We ran HSE06 hybrid DFT on Sn3Pb5 [No. 215] and found that its longitudinal wave speed cL in a polycrystal is 2.743 km s⁻¹, its polycrystalline shear wave velocity is 1.501 km s⁻¹ and its Debye characteristic temperature from elastic data is 146.6 K.
We ran DFT (PBEsol) on Cs2Rb2AuBr3 [No. 65] and found that its longitudinal wave speed cL in a polycrystal is 2.195 km s⁻¹, its polycrystalline shear wave velocity is 1.183 km s⁻¹ and its Debye characteristic temperature from elastic data is 111.9 K.
When LiZrCu4 [No. 216] is calculated with PET-OMat-S (machine-learned potential), the longitudinal wave speed cL in a polycrystal is 4.944 km s⁻¹, the polycrystalline shear wave velocity is 2.618 km s⁻¹ and the Debye characteristic temperature from elastic data is 361.6 K.
We ran DFT-LDA on Mg2HgZnTe3Se [Pm] and found that its longitudinal wave speed cL in a polycrystal is 3.506 km s⁻¹, its polycrystalline shear wave velocity is 1.692 km s⁻¹ and its Debye characteristic temperature from elastic data is 183.4 K.
When Ta10VMo [No. 139] is calculated with DFT (PBEsol), the longitudinal wave speed cL in a polycrystal is 4.364 km s⁻¹, the polycrystalline shear wave velocity is 2.083 km s⁻¹ and the Debye characteristic temperature from elastic data is 270.8 K.
We ran PET-OMat-S+D3(BJ) (machine-learned potential) on NaCaP [No. 216] and found that its longitudinal wave speed cL in a polycrystal is 5.956 km s⁻¹, its polycrystalline shear wave velocity is 3.435 km s⁻¹ and its Debye characteristic temperature from elastic data is 389.3 K.
When TiMo2 [No. 227] is calculated with EAM (force field), the longitudinal wave speed cL in a polycrystal is 5.804 km s⁻¹, the polycrystalline shear wave velocity is 3.038 km s⁻¹ and the Debye characteristic temperature from elastic data is 389.1 K.
We ran PET-OMat-S (machine-learned potential) on MoV [No. 221] and found that its longitudinal wave speed cL in a polycrystal is 5.780 km s⁻¹, its polycrystalline shear wave velocity is 2.370 km s⁻¹ and its Debye characteristic temperature from elastic data is 327.8 K.
When Mg2SiGeO6 [No. 146] is calculated with DFT (PBEsol), the longitudinal wave speed cL in a polycrystal is 8.783 km s⁻¹, the polycrystalline shear wave velocity is 5.048 km s⁻¹ and the Debye characteristic temperature from elastic data is 793.8 K.
When Na2LiRhH6 [No. 225] is calculated with DFT (PBEsol), the longitudinal wave speed cL in a polycrystal is 5.497 km s⁻¹, the polycrystalline shear wave velocity is 3.416 km s⁻¹ and the Debye characteristic temperature from elastic data is 533.5 K.
When Mo8FeW [P-1] is calculated with DFT (PBEsol) (remark: not the ground state), the longitudinal wave speed cL in a polycrystal is 6.213 km s⁻¹, the polycrystalline shear wave velocity is 3.275 km s⁻¹ and the Debye characteristic temperature from elastic data is 441.9 K.
We ran PET-OMat-S (machine-learned potential) on Ti2MoCu [No. 225] and found that its longitudinal wave speed cL in a polycrystal is 5.563 km s⁻¹, its polycrystalline shear wave velocity is 2.789 km s⁻¹ and its Debye characteristic temperature from elastic data is 376.9 K.
When Zr2TiPt3GeSi2 [Imm2] is calculated with DFT (PBEsol), the longitudinal wave speed cL in a polycrystal is 5.186 km s⁻¹, the polycrystalline shear wave velocity is 2.662 km s⁻¹ and the Debye characteristic temperature from elastic data is 337.7 K.
When Sr6SnGeNF [F-43m] is calculated with SG4, the longitudinal wave speed cL in a polycrystal is 4.293 km s⁻¹, the polycrystalline shear wave velocity is 2.687 km s⁻¹ and the Debye characteristic temperature from elastic data is 293.5 K.
We ran r2SCAN meta-GGA on ScAl4Sb2P3 [No. 1] and found that its longitudinal wave speed cL in a polycrystal is 5.656 km s⁻¹, its polycrystalline shear wave velocity is 2.903 km s⁻¹ and its Debye characteristic temperature from elastic data is 332.4 K.
When NbRhSi [No. 216] is calculated with PET-OMAD-S (machine-learned potential), the longitudinal wave speed cL in a polycrystal is 6.298 km s⁻¹, the polycrystalline shear wave velocity is 3.353 km s⁻¹ and the Debye characteristic temperature from elastic data is 437.1 K.